Simulation summary

Compound  Case  Theory  Remark  Result
bare Ge(100), with buckled dimers (p(2×2))  surface Ge atom (bonded to 2 Ge, and to O of the adsorbate; 0.2 Å above the adsorbate-free surface's top heavy atom) beside reacted N2O (split into N2 (with no bond to the surface) and O (on Ge)), coverage 0.78 per nm²  HSE06 ΔSCF on r2SCAN+rVV10 geometries  a 3p hole stands in for the 3d one; other products may be lower  binding energy Eb of the germanium 3d5/2 level with respect to the vacuum level of the surface without adsorbates (calibrated to one measured line) 33.89 eV; Ge 3d5/2 CLS relative to the substrate component 0.07 eV
O(2×2)/Ru(0001) surface with hcp-site O at 1/4 ML coverage  Ge atom (in Cl2Ge; bonded to 2 Cl, and to O and Ru of the surface) of reacted GeCl4 (split into Cl2Ge (on O and Ru) and 2 × Cl (on Ru)), at a coverage of 0.99/nm²  r2SCAN ΔSCF on r2SCAN+rVV10 geometries  its lab check passed, but had no case like this; a 3p hole stands in for the 3d one; other products may be lower  binding energy Eb of the germanium 3d5/2 level with respect to the Fermi energy after calibration to one experimental line 30.07 eV
Si0.5Ge0.5(100)-(2×1), with one H on each dimer atom  surface Ge atom (bonded to H and 2 Ge, and to Al of the adsorbate; 0.2 Å above the adsorbate-free surface's top heavy atom) beside reacted AlMe2(OiPr) (inserted into a surface Ge-Si bond), coverage 0.82 per nm²  PBEsol ΔSCF on r2SCAN+rVV10 geometries  its lab check passed, but had no case like this; one random arrangement of the alloy; a 3p hole stands in for the 3d one; other products may be lower  binding energy Eb of the germanium 3d5/2 level with respect to the vacuum level of the surface without adsorbates (calibrated to one measured line) 33.43 eV; Ge 3d5/2 CLS relative to the substrate component -0.25 eV